Simulation summary

hexagonal LuAuAl [P-62m] by r²SCAN -> E_form -0.8 eV per atom